formula & symmetry & case & measured & theory & calculated band gap [eV] \\
\hline
BaReO3 & P63/mmc & - & - & GGA-PBEsol & 0.00 \\
MgO & #225 & (001) surface plane, 4.2 Å film & bulk MgO (Fm-3m): band gap = 7.7 eV (direct, optical) & HSE & 4.68 \\